Calculated properties

## α-cristobalite SiO$_2$ (101) with silanol number α$_{OH}$ = 4.9 nm⁻² (single silanols), N atom (in C4H13N2Sn; bonded to 2 C and Sn; accepting an H bond from O; one of 2 alike) of the adsorbed product of the step O-Sn(NMe2)3* → O-SnH(NMe2)2* + MeN=CH2 (earlier: Sn(NMe2)4 binds at O-H and loses NMe2 as HNMe2), coverage 0.61 per nm²
r2SCAN ΔSCF on r2SCAN+rVV10 geometries results
remark: not checked against measurements; the product may have lower forms
ΔBE(N 1s) relative to N bound to 2 C and Sn in TDMASn vapor: 1.11 eV
initial-state N 1s binding-energy shift vs. N bound to 2 C and Sn in gas-phase TDMASn: 1.69 eV
final-state (screening) part of the N 1s shift (relative to N bonded to 2 C and Sn in gaseous Sn(NMe2)4): -0.58 eV

## adsorbate-free Ru(0001), N atom (in CH3N; bonded to C, and to 3 Ru of the surface) of the adsorbed product of the step NMe2* → NMe* + CH3* (earlier: NMe2 is adsorbed alone), coverage 0.99 per nm²
RPBE ΔSCF on r2SCAN+rVV10 geometries results
remark: not checked against measurements; the product may have lower forms
core-level N 1s binding-energy shift (relative to N bonded to H and 2 C in gaseous HNMe2, after adding the adsorbate-free surface's work function): -2.11 eV

## β-trisilicon tetranitride (P6$_3$/m), O–C complex (O$_\text{i}$–C$_\text{Si}$), charge -2, atom: N with 1 C at 1.43 Å and 2 Si at 1.77 to 1.79 Å, 1.4 Å from the defect
PBEsol ΔSCF on r2SCAN geometries results
remark: such values missed their lab check
nitrogen 1s core-electron binding energy minus its value at the same site in the defect-free lattice: -0.16 eV
N 1s BE shift referenced to the mean over N sites in the pristine host: -0.06 eV

## Si$_2$N$_2$O (disilicon dinitride oxide) (Cmc2$_1$), N–N complex (N$_\text{O}$–N$_\text{O}$), charge 0, atom: N with 1 N at 1.57 Å and 2 Si at 1.74 Å, part of the defect
HSE06 ΔSCF on r2SCAN geometries results
remark: such values missed their lab check
change in nitrogen 1s binding energy from its perfect-crystal value: 0.57 eV

## bare (0001) surface of α-Al$_2$O$_3$, N atom (bonded to N and C) of intact adsorbed benzotriazole, coverage 0.73 per nm²
PBEsol ΔSCF on r2SCAN+rVV10 geometries results
remark: not checked against measurements; less sure, as electrons probably drifted into a level that the hole pulls down
core-level N 1s binding-energy shift (relative to N bonded to N and C in gaseous benzotriazole): -0.24 eV

## wurtzite gallium(III) nitride, H–B complex (H$_\text{i}$–B$_\text{Ga}$), charge +1, atom: N with 1 B at 1.52 Å and 3 Ga at 2.03 to 2.05 Å, 1.5 Å from the defect
PBEsol ΔSCF on r2SCAN geometries results
remark: such values missed their lab check
change in nitrogen 1s binding energy from its perfect-crystal value: 0.93 eV

## bare Si(100) p(2×2) surface with tilted dimers, N atom (bonded to 2 C and Si, and to Si of the surface) of intact adsorbed SiH3(NMe2), coverage 0.85 per nm²
HSE06 ΔSCF on r2SCAN+rVV10 geometries results
remark: not checked against measurements; at best metastable, as a reacted form is lower
core-level N 1s binding-energy shift (relative to N bonded to 2 C and Si in gaseous SiH3(NMe2)): 0.81 eV

## hydroxylated ($\bar{1}$11) face of monoclinic-phase HfO$_2$ bearing 2.3 terminal and 2.3 bridging OH groups per square nanometer, N atom (bonded to 2 H and N; accepting an H bond from O, donating an H bond to O) of intact adsorbed N2H4, coverage 0.76 per nm²
r2SCAN ΔSCF on r2SCAN+rVV10 geometries results
remark: not checked against measurements
N 1s core-level shift with respect to N bound to 2 H and another N in gaseous N$_2$H$_4$: -0.35 eV
N 1s BE shift due to initial-state effects (ref. N bound to 2 H and N in N$_2$H$_4$ vapour): 1.23 eV
N 1s final-state shift vs. N with 2 H and one N as nearest neighbors in N$_2$H$_4$ vapor: -1.58 eV